Measurements on MgGeO3 (R-3) find a longitudinal speed of sound of 7.97 km/s (ilmenite structure, polycrystal) and a transverse speed of sound of 4.21 km/s (ilmenite structure, polycrystal).
Task: estimate the r²SCAN result for ilmenite-type MgGeO₃.
Answer: stiffness matrix element C44 94.57 GPa, Poisson's ratio νH in the Hill approximation 0.258, longitudinal sound velocity vl (polycrystalline) 8.249 km/s, aggregate shear-wave velocity VS 4.712 km/s and θD^el 731.2 K

Q: What does PET-OMat-S (machine-learned potential) give for tetragonal titanium iridium silicide (Ti₂IrSi₂) [P4/mbm]?
A: The stiffness matrix element C44 is 110.2 GPa, the Poisson's ratio νH in the Hill approximation is 0.250, the longitudinal sound velocity vl (polycrystalline) is 6.419 km/s, the aggregate shear-wave velocity VS is 3.707 km/s and the θD^el is 499.4 K.

Q: What does HSE06 give for BaSrSi4 [F-43m]?
A: The stiffness matrix element C44 is 22.01 GPa, the Poisson's ratio νH in the Hill approximation is 0.219, the longitudinal sound velocity vl (polycrystalline) is 3.923 km/s, the aggregate shear-wave velocity VS is 2.353 km/s and the θD^el is 267.6 K.

Q: What does GFN1-xTB (tight binding) give for rhombohedral aluminum phosphide (AlP₃) [R3̄m]?
A: The stiffness matrix element C44 is 59.39 GPa, the Poisson's ratio νH in the Hill approximation is 0.235, the longitudinal sound velocity vl (polycrystalline) is 7.256 km/s, the aggregate shear-wave velocity VS is 4.272 km/s and the θD^el is 553.6 K.

Task: estimate the PET-OMat-S (machine-learned potential) result for trigonal sodium rhodium selenide (NaRhSe₂) [P3̄m1].
Answer: stiffness matrix element C44 21.67 GPa, Poisson's ratio νH in the Hill approximation 0.279, longitudinal sound velocity vl (polycrystalline) 4.098 km/s, aggregate shear-wave velocity VS 2.269 km/s and θD^el 272.6 K

Q: What does SevenNet-0 (machine-learned potential) give for Ag2ZnPbS4 [I-4]?
A: The stiffness matrix element C44 is 9.17 GPa, the Poisson's ratio νH in the Hill approximation is 0.443, the longitudinal sound velocity vl (polycrystalline) is 3.479 km/s, the aggregate shear-wave velocity VS is 1.116 km/s and the θD^el is 130.5 K.

Task: estimate the SevenNet-l3i5 (machine-learned potential) result for CsMg4SbBi2 [P4/mmm].
Answer: stiffness matrix element C44 4.53 GPa, Poisson's ratio νH in the Hill approximation 0.319, longitudinal sound velocity vl (polycrystalline) 2.230 km/s, aggregate shear-wave velocity VS 1.150 km/s and θD^el 119.2 K

Task: estimate the HSE06 result for TiPdCuGa [F-43m].
Answer: stiffness matrix element C44 92.74 GPa and Poisson's ratio νH in the Hill approximation 0.388